Sb, (101̄1) surface slab, about 11 Å thick, with Bi for the outermost Sb by PBE+D3(BJ) (remark: doubtful: a label or description may not fit the structure that was computed) => computed band gap 0.00 eV
NiAs-type CrTe by GGA-PBEsol => a-axis lattice constant 4.037 angstrom, unit-cell edge length c 5.929 angstrom, ρ_calc 7.128 g/cm3, average nearest-neighbor distance 2.762 angstrom, minimum atomic pair distance r_min 2.762 angstrom; vs observed: a = 3.99, c = 6.22 Å (NiAs type)
tetragonal LaNiSi (100) (space group I4₁md), 10.5 Å film by GGA-PBE => average nearest-neighbor distance 2.560 angstrom, geometric slab thickness excluding atomic radii 8.504 angstrom, minimum atomic pair distance r_min 2.252 angstrom
PtS₂, nanosheet by GGA-PBE => EA 4.58 eV
rhombohedral GaInMgO₄ (112̄0) (space group R3m), 5.0 Å film by r²SCAN (remark: doubtful: it includes the strain energy of another functional's geometry) => γ_surf 1.40 J m-2
trigonal Ga₄SSe₂Te (space group P3m1) by PBEsol+D3 => mean atomic volume 24.5 Å³ per atom
trigonal Cl₃K₂Na (space group P3̄m1), selenium-for-chlorine substitution (next to 6 K), 1 in 12 by DFT-LDA (remark: doubtful: it includes the strain energy of another functional's geometry) => energy of substitution 3.86 eV
monoclinic ordered GaSe₀.₂₅S₀.₇₅ (space group Pm), neutral gallium vacancy (site 4 of 4), 32-atom cell by PBE+D4 => computed largest energy gap near the Fermi level 1.288 eV, computed electronic gap between occupied and empty levels 0.000 eV
Rh2S3, (0001) film, about 8 Å thick, with Al for the outermost Rh by rSCAN => EA 5.41 eV
InGaSe3 (space group R3m), sheet, 1 layer by PBE+D4 (remark: doubtful) => EA 5.66 eV
tetragonal GeIrPd (space group P4/nmm), aluminum-for-germanium substitution, 1 in 8 by optB88-vdW (remark: doubtful: it includes the strain energy of another functional's geometry) => energy of substitution -1.01 eV
trigonal PtSe₄Sn (space group P3̄m1), phosphorus-for-selenium substitution (next to 3 Pt), 1 in 16 by GGA-PBE => DOS within ~0.4 eV of EF 0.252 states/eV per atom
MgCdZn2S4 (space group P3m1), Al substituting for Cd, 1 in 4 by r²SCAN => computed largest energy gap near the Fermi level 2.528 eV, computed electronic gap between occupied and empty levels 0.000 eV
Te₂W, nanosheet by DFT-LDA => computed largest energy gap near the Fermi level 1.054 eV, computed electronic gap between occupied and empty levels 1.054 eV
rhombohedral Sb₂Se₂Te (space group R3̄m) by PBE+D3 => orientationally averaged effective hole mass (harmonic average) 0.199 mₑ
tetragonal BaSn₂Zn₂ (100) (space group P4/nmm), 4.7 Å film by GGA-PBEsol => electron work function 3.46 eV